Simulation summary

LDA on r2SCAN+rVV10 geometries predicts that an isolated slab of 6 cation layers cut parallel to the (-201) plane of β-Ga<sub>2</sub>O<sub>3</sub> (space group C2/m) (indexed on a 12.2 × 3.0 × 5.8 Å cell, 2×1 cell, with 1 H2O taken up on each face per 45 Å² cell) (remark: the same calculation in r2SCAN+rVV10 missed its lab check) has a surface energy (mean of both faces, relative to the crystal and free H2O at 0 K) of 0.51 J/m² and an energy change from the bare film (per H2O taken up, negative if favorable) of -1.569 eV.
RPBE predicts that Pt_6 adsorbed on NH-for-N substituted TiN(111) (the next N layer fully replaced by NH) (lowest form found, unreacted with the surface) (remark: the same calculation in r2SCAN+rVV10 missed its lab check; a lower flat form between the capping groups may have been missed; a larger cell may hold a lower, longer shape; an idealized termination) has an energy per atom relative to the bulk metal of 1.71 eV and a binding energy per atom against free atoms (positive if bound) of 3.12 eV.
r2SCAN meta-GGA gives an H atom (of a hydroxyl; nearest O at 1.004 and 1.56 Å; its O has In at 2.19 Å (which has 5 O), In at 2.24 Å (7 O), In at 2.28 Å (6 O)) at interstitial H (charge -1; as a hydroxyl; nearest metals In at 2.4 Å, In at 2.5 Å, In at 2.6 Å, In at 2.8 Å and In at 3.1 Å) in amorphous form of In<sub>2</sub>O<sub>3</sub> (remark: such values missed their lab check, which had only other elements; a learned potential made the glass; the structure isn't a minimum in HSE06; metals trap two of the electrons, and in HSE06 such forms are almost never as stable as charge +1; includes a lasting rearrangement of the glass) a quadrupole coupling C_Q of ²H of 0.183 MHz and a field-gradient asymmetry η of 0.10.
transition-state theory on rev-vdW-DF2//r2SCAN+rVV10 gives the reaction SiH3* → SiH2* + H* (decomposition of an adsorbed fragment; the group's H moves to a surface C atom that is two bonds from its site) at two neighbouring top atoms (C-SiH3 and bare C) on otherwise H-covered 4H-SiC(000-1) (0.98 nm² cell) (remark: r2SCAN+rVV10 missed its lab check on barriers) a log10 of the rate constant of crossing the barrier in s⁻¹ (1100 °C) of 10.7, a log10 of the rate constant of crossing the barrier in s⁻¹ (1350 °C) of 11.0 and a log10 of the rate constant of crossing the barrier in s⁻¹ (1600 °C) of 11.3.
HSE06 hybrid DFT gives a vacancy–vacancy defect pair (V<sub>O</sub>–V<sub>O</sub>) in ordered Hf<sub>0.5</sub>Zr<sub>0.5</sub>O<sub>2</sub> (#7) (an ordered alloy, in its lowest form at each charge) (remark: the pair may not be bound; not checked against measurements) a change in formation energy at a hydrostatic volume change of -1.5% (charge +4, Fermi level at the valence band top) of -16 meV, a change in formation energy at a hydrostatic volume change of +1.5% (charge +4, Fermi level at the valence band top) of -11 meV, a change in formation energy at -2% biaxial strain in the (001) plane (charge +4, Fermi level at the valence band top) of -129 meV, a change in formation energy at +2% biaxial strain in the (001) plane (charge +4, Fermi level at the valence band top) of -6 meV, a change in formation energy at -1% strain under uniaxial stress along [100] (charge +4, Fermi level at the valence band top) of -30 meV and a change in formation energy at +1% strain under uniaxial stress along [100] (charge +4, Fermi level at the valence band top) of 17 meV.
r2SCAN meta-GGA gives an Ru atom dissolved interstitially in amorphous Zr<sub>2</sub>Al<sub>2</sub>O<sub>7</sub> (charge -1, mean over cells' lowest sites) (remark: a learned potential made the glass) a Bader charge of Ru of -0.24 e and a net spin moment of 1 μB.
r2SCAN meta-GGA predicts that zinc blende GaN with Li on 4.17% of the cation sites and Zr on 8.33% of the cation sites (stress-free, one quasi-random Ga42Zr4Li2N48 cell) (remark: not checked against measurements) has an energy relative to the wurtzite phase of 50.1 meV per formula unit.
rev-vdW-DF2//r2SCAN+rVV10 gives the reaction N-[C4H8O]* + Ru(EtCp)(dmpd) → N-Ru(EtCp)* + [C4H8O]dmpd* (Ru(EtCp)(dmpd) = (2,4-dimethylpentadienyl)(ethylcyclopentadienyl)ruthenium) at a full inhibitor layer of butanal (bound by butanal → C4H8O*; 0.9 per nm²) on a-Si<sub>3</sub>N<sub>4</sub> with an areal density of 4.3 per nm² for NH<sub>2</sub> and 4.3 per nm² for NH (1.16 nm² cell) (remark: not checked against measurements; crowded by its periodic images; from a constrained structure, not a true saddle; its edge-sharing tetrahedra may be unusually reactive; one patch of a glass that a learned potential made; the slab has a lower form) an activation barrier (from the adsorbed state) of 6.30 eV.
r2SCAN on r2SCAN+rVV10 geometries gives an O atom (in C8H10O2Ru; bonded to C, and to 2 W of the surface) of reacted tricarbonyl(2,3-dimethylbutadiene)ruthenium (split into C8H10O2Ru (on W) and CO (on W)) on uncovered (110) face of tungsten (coverage 0.88 per nm²) (remark: other products may be lower) a Bader charge of O (ground state) of -1.14 e, a Bader charge of O (with the core hole, counting its charge) of -0.76 e and an adsorbate's gain of Bader electrons with the core hole (which overstates the charge transfer) of 0.81.
scalar-relativistic ωB97M-V gives a pair of neutral Re and Au atoms in vacuum (lowest electronic state found, relative to the separate atoms) (remark: not checked against measurements; lacks spin-orbit coupling, which matters here) an interaction energy (1.8 Å apart) of 8.072 eV, an interaction energy (2 Å apart) of 2.198 eV, an interaction energy (2.2 Å apart) of -0.219 eV and an interaction energy (2.4 Å apart) of -1.146 eV.
HSE06 on r2SCAN+rVV10 geometries gives layered hexagonal (held flat) GaN (clamped to the wurtzite phase's (0001) plane at 0% biaxial strain) (remark: not checked against measurements) a highest filled level relative to the wurtzite film's (aligned at the anions) of 0.22 eV and a lowest empty level relative to the wurtzite film's (aligned at the anions) of 0.26 eV.
ωB97M-V/SMD//B3LYP-D4 gives the first transition state in the aqueous cleavage of the Ge-O bond of Ge(OH)2F-OSiH3 (a cluster model of SiGe's oxide) by acid hydrolysis with H3O⁺ (3 further explicit waters, etchant at 1 mol/L, associative path; at this point: Ge-O forms) a Ge-O Wiberg bond order (bond to the leaving group) of 0.79, an intrinsic atomic orbital charge on the central Ge of 1.85 e, an intrinsic atomic orbital charge on the leaving O of -0.96 e and a Ge-O Wiberg bond order (forming bond) of 0.08.
r2SCAN+rVV10 gives Mo:Hf<sub>0.5</sub>Zr<sub>0.5</sub>O<sub>2</sub>, monoclinic P21/c, with Mo on 12.5% and compensating vacancies on 6.25% of the cation sites (stress-free, one quasi-random Zr14Hf12Mo4O64 cell) (remark: not checked against measurements) a Hill bulk modulus of 143 GPa and a Hill shear modulus of 77 GPa.
rev-vdW-DF2//r2SCAN+rVV10 predicts that the reaction EtI → I* + C2H5* (EtI = iodoethane) on amorphous Al<sub>2</sub>O<sub>3</sub> surface with an OH density of 7.2 nm⁻² (1.11 nm² cell) (remark: r2SCAN+rVV10 missed its lab check on barriers; one patch of a glass that a learned potential made; other bonds change too; the slab has a lower form) has an activation barrier (from the adsorbed state) of 1.33 eV and a transition-state energy (relative to the separated reactants) of 0.73 eV.
LC-ωPBE-D3(BJ)/SMD//B3LYP-D4 predicts that the aqueous cleavage of the Si-O bond of Si(CH3)3-OSiH3 (a cluster model of a low-k organosilicate) by HF with acetic acid (3 further explicit waters, etchant at 1 mol/L, its parts already together, direct path with no adduct) (remark: this method missed its lab check) has a Gibbs energy of the reactant complex relative to the separated reactants (25 °C) of 22.6 kJ/mol, a Gibbs energy of the transition state relative to the separated reactants (Si-F forms, Si-O breaks and 2 H transfers, 25 °C) of 94.5 kJ/mol and a Gibbs energy of the product complex relative to the separated reactants (25 °C) of 16.0 kJ/mol.
r2SCAN+rVV10 gives a 5-layer stack of WSe2 in AbA BaB AcA CaC AcA stacking (sites lettered from the bottom, anions in capitals) (remark: not checked against measurements) a valence band maximum relative to the vacuum above (at Γ) of -5.081 eV, a share of the valence band maximum on layer 1 from the bottom of 3 %, a share of the valence band maximum on layer 2 from the bottom of 18 %, a share of the valence band maximum on layer 3 from the bottom of 39 %, a share of the valence band maximum on layer 4 from the bottom of 33 % and a share of the valence band maximum on layer 5 from the bottom of 8 %.